DFT results

At the r2SCAN+rVV10 level, FrRbS2 (space group Imm2) shows a mean Bader charge on francium atoms of 0.79 e, a mean Bader charge on rubidium atoms of 0.82 e and a mean Bader charge on sulfur atoms of -0.81 e. At the r2SCAN level, Pd2PtB (space group Imm2) shows an energy width ΔE of the hyperbolic window of 0.00 eV and an avg. Im ε_inter for λ from 800 to 2500 nm of 38. According to r2SCAN, TlPdF3 (space group Pm-3m) has a CBM effective mass of 1.10 m_0. At the r2SCAN+rVV10 level, Ce3MnBi5 (space group P6_3/mcm) shows a magnitude of the Ce spin magnetic moment with spin-orbit coupling of 0.98 μ_B, a magnitude of the Mn spin magnetic moment with spin-orbit coupling of 4.19 μ_B and a net spin moment with SOC of 6.97 μB per formula unit. At the r2SCAN level, Sc3Ag2Ga4 (space group C2/m) shows a stiffness coefficient c44 of 53.0 GPa, a stiffness coefficient c55 of 48.8 GPa, a stiffness coefficient c66 of 58.1 GPa, a stiffness coefficient c15 of -18.3 GPa, a stiffness coefficient c25 of -4.5 GPa and a stiffness coefficient c35 of -16.2 GPa. At the r2SCAN level, Rb2YIO6 (space group R-3m) shows an electron DOS effective mass of 1.0 m_0, an effective density of states in the conduction band at 300 K of 2.6e+19 per cm³, a splitting between the lowest and second-lowest conduction bands of 1.04 eV, a m_h of 6.6 m_0, a valence-band density-of-states effective mass of 5.6 m_0 and a N_v at 300 K of 3.3e+20 per cm³. According to r2SCAN, Ag2PtIn (space group P4/mmm) has a silver electric field gradient (V_zz) of 6.94 ×10²¹ V/m², an EFG asymmetry parameter η at the Ag site of 0.63, an indium electric field gradient (V_zz) of 8.22 ×10²¹ V/m², an EFG asymmetry parameter η at the In site of 0.00, an In quadrupolar coupling magnitude of 153 MHz and an In NQR frequency ν_NQR (highest line) of 25.6 MHz. At the r2SCAN level, Zr2TiNi3PdAs4 (space group Pm) shows an E_f of -0.81 eV atom⁻¹. According to r2SCAN, Ni2InAs (space group Pbcm) has an absorption cross section per unit volume of a small sphere in water from 400 to 700 nm of 18 μm²/μm³ and an absorption cross section per unit volume of a small sphere in water from 700 to 1350 nm of 5.5 μm²/μm³. At the r2SCAN level, La8Mg2Ag (space group C2/m) shows a magnesium electric field gradient (V_zz) of 0.15 ×10²¹ V/m², an EFG asymmetry parameter η at the Mg site of 0.71, a Mg quadrupolar coupling magnitude of 0.702 MHz, a Mg NQR frequency ν_NQR (highest line) of 0.195 MHz, a silver electric field gradient (V_zz) of -1.78 ×10²¹ V/m² and an EFG asymmetry parameter η at the Ag site of 0.71. According to r2SCAN, Zr2CuAs (space group P2_1/m) has a CIE 1976 lightness of 72, a redness (a*) of -1, a yellowness (b*) of 1 and a C*_ab of 2. According to HSE06, Mg4RhBi (space group C2/c) has a bandgap calculated with spin–orbit coupling (SOC) of 0.00 eV. According to r2SCAN, K2Be(SO4)2·2H2O (space group P2_1/c) has a H–O nearest-neighbor distance of 0.98 angstrom, a S–O nearest-neighbor distance of 1.46 angstrom, a Be–O nearest-neighbor distance of 1.60 angstrom and a K–O nearest-neighbor distance of 2.66 angstrom. According to r2SCAN, PmPuN2I (space group P21/m) has a Pu–N nearest-neighbor distance of 2.13 angstrom, a Pm–N nearest-neighbor distance of 2.34 angstrom and a Pm–I nearest-neighbor distance of 3.40 angstrom. According to r2SCAN, PdAuSe2 (space group R-3m) has a mean Bader charge on palladium atoms of 0.31 e, a mean Bader charge on gold atoms of 0.01 e and a mean Bader charge on selenium atoms of -0.16 e. At the r2SCAN+rVV10 shifted to the HSE06 gap level, Rb3TlNp3S8 (space group R-3m) shows a computed absorption onset relative to the band gap of 0.07 eV, an absorption threshold for vertical transitions at α = 10 μm⁻¹ of 1.42 eV, an α at 589 nm (direct transitions only) of 19 per μm and a limiting efficiency of a 0.5-micrometre-thick solar cell based on the direct absorption spectrum of 25.1 %. According to r2SCAN, Ca2Pd3AgSb4 (space group P-4m2) has an E_f of -0.67 eV atom⁻¹. At the r2SCAN+rVV10 level, K4PdAs2S8 (space group P-1) shows a stiffness coefficient c44 of 10.6 GPa, a stiffness coefficient c55 of 8.3 GPa, a stiffness coefficient c66 of 8.6 GPa, a stiffness coefficient c14 of -0.2 GPa, a stiffness coefficient c15 of -1.4 GPa and a stiffness coefficient c16 of -0.2 GPa. At the r2SCAN level, ScFe4B4 (space group P42/n) shows a boron electric field gradient (V_zz) of 1.32 ×10²¹ V/m², an EFG asymmetry parameter η at the B site of 0.10, a B quadrupolar coupling magnitude of 1.29 MHz and a B NQR frequency ν_NQR (highest line) of 0.649 MHz. At the HSE06 level, Ba2CaMg3F12 (space group R-3m) shows a computed VBM–CBM gap of 8.88 eV. According to r2SCAN, UPd2Al3 (space group P6/mmm) has an E_f of -0.72 eV atom⁻¹. At the r2SCAN+U level, KV6O11 (space group P2_1) shows a mean atomic volume of 10.6 Å3/atom. At the r2SCAN level, VPd3 (space group P6_3/mmc) shows a maximum spin moment within an atomic sphere of 1.70 μ_B. According to r2SCAN, V6NiSb (space group Pm-3) has a stiffness coefficient c11 of 337 GPa, a stiffness coefficient c12 of 114 GPa and a stiffness coefficient c44 of 77.9 GPa.